BF₃(a) → BF₂(a) + F(a) on the Pt(111) facet by harmonic transition-state theory on optB88-vdW//rev-vdW-DF2 (remark: the same calculation in rev-vdW-DF2 missed its lab check on barriers) → decadic logarithm of the forward rate coefficient in s⁻¹ at 200 °C -3.4, decadic logarithm of the forward rate coefficient in s⁻¹ at 300 °C -0.8, decadic logarithm of the forward rate coefficient in s⁻¹ at 400 °C 1.0, base-10 logarithm of the per-site reverse rate constant in s⁻¹ at 300 °C and unit coverages 11.0, base-10 logarithm of the reactive sticking coefficient at 300 °C -13.2
ZB GaAs, As_Ga-Be_Ga complex, charge 0, spin 1/2, about Cs symmetry, nucleus: Ga with 4 As at 2.45 to 2.46 Å, 14.16 Å from the atom with the most spin by r²SCAN on HSE06 geometries (remark: the isotropic part lacks core polarization; in a test radical the isotropic part was over 25% off the all-electron value) → A_iso(⁶⁹Ga) 34.8 MHz, axial hyperfine coupling constant b of ⁶⁹Ga (with A∥ = a + 2b) -0.49 MHz